formula, symmetry, case, method, remark, result, experiment
MoW₂Ge₃Si₃, Cm, -, LAK, doubtful: it includes the strain energy of another functional's geometry, formation energy 0.0 eV/atom, -
Pb3ZrTi2O9, P4mm, +3% biaxial strain in the (001) plane, hybrid DFT (HSE06), -, theoretical band gap 3.0 eV, -
Al₄CuRu, Cmmm, -, DFT (r2SCAN), -, longest distance from Al to its first shell of neighbours 3.136 Å, -
Al₃Cu₂Co, Fmm2, P = 10 GPa, DFT (PBE), -, density of states within about 0.2 eV of the Fermi level 0.487 states/eV per atom, -
rock-salt InN, Fm-3m, on the lattice of ZrN, PET-OMat-S (machine-learned potential), -, longitudinal speed of sound in a polycrystal 6.416 km/s; transverse speed of sound in a polycrystal 3.547 km/s; elastic Debye temperature 512.0 K, unstrained InN (P63mc): Debye temperature 660 K (298 K)
Ge₃N₄ (germanium nitride), I4̄3d, -, MACE-MPA-0+D3(BJ) (machine-learned potential), -, formation energy -0.1 eV/atom, Ge3N4 (phase not stated): formation enthalpy -15.7 kcal/mol (298 K)
rock-salt magnesium selenide, Fm3̄m, -, DFT (PBE), -, volume 21 Å³/atom, -
ZnFeTe₂, R3m, -, MACE-MPA-0 (machine-learned potential), not the ground state, bulk modulus 44 GPa, -
NbHf₃C₄, R3̄m, -, rSCAN, -, density of states within about 0.2 eV of the Fermi level 0.227 states/eV per atom, -
Ti₃C₂Si, P6₃/mmc, -, DFT (r2SCAN), -, density of states within about 0.4 eV of the Fermi level 0.304 states/eV per atom, -
MoHfO₅, I4mm, -, DFT (PBE), -, formation energy -2.4 eV/atom, -
V₂CdMgO₇, Ima2, -, PBE+U, -, formation energy -2.3 eV/atom, -